First-principles data

Within rev-vdW-DF2//r2SCAN+rVV10, the reaction O-H* + MoCl5 → O-MoCl4* + HCl at a full inhibitor layer of butylphosphonic acid (bound by BuPO3H2 + OH* → PC4H10O3* + H2O; 5.4 per nm²), less one molecule per cell, on a-Al2O3 (7.2 OH/nm²) (A = 1.11 nm² per cell) (remark: not checked against measurements; from a constrained structure, not a true saddle; one patch of a glass that a learned potential made; the reference layer relaxed to a lower form; the slab has a lower form; the true top may be higher) is found to have a saddle-point energy relative to the isolated reactants of 1.49 eV, an activation barrier from the adsorbed state of 2.70 eV and an increase in TS energy caused by the inhibitor, relative to the uninhibited surface, each at its best site of 2.50 eV.

Within rev-vdW-DF2, pseudomorphic Ta on Al(100) (remark: the same calculation in r2SCAN+rVV10 missed its lab check on wetting) is found to have a ΔE per atom for adding monolayer 1 from unstrained bulk metal (< 0 for wetting) of 0.83 eV, a layer 2 addition energy per atom, relative to the equilibrium bulk metal of 0.04 eV, a layer 3 addition energy per atom, relative to the equilibrium bulk metal of 0.14 eV, a Δγ = (E_ML/sub − E_sub − N E_bulk)/A of 1.63 J m-2, an adsorption energy per atom of the first monolayer, free-atom reference (positive = exothermic) of 7.42 eV and an energy change per atom on swapping the first monolayer with the substrate's outermost layer of -1.00 eV.

The reaction PH3 → PH2* + H* (with the H going to the surface's N, opening one of the surface's Si-N bonds) on amorphous Si3N4 with 4.3 NH2 and 4.3 NH per nm² (1.16 nm² cell) was studied in ωB97M-V//r2SCAN+rVV10 (remark: r2SCAN+rVV10 missed its lab check on barriers; an unconfirmed saddle; its edge-sharing tetrahedra may be unusually reactive; one patch of a glass that a learned potential made; the saddle may be that of another motion; the slab has a lower form), where its activation barrier from the adsorbed state equals 1.12 eV and its saddle-point energy relative to the isolated reactants equals 0.76 eV.

Within HSE, Ge on Sn's site beside a vacancy of S in free-standing monolayer 1T-SnS2 (remark: such values missed their lab check) is found to have a transition level ε(+2/+1) measured from the VBM of 1.04 eV, a transition level ε(+2/+1) measured down from the CBM of 1.48 eV, a vacuum-aligned ε(+2/+1) of -6.40 eV, a transition level ε(+1/0) measured from the VBM of 1.33 eV, a transition level ε(+1/0) measured down from the CBM of 1.19 eV and a vacuum-aligned ε(+1/0) of -6.11 eV.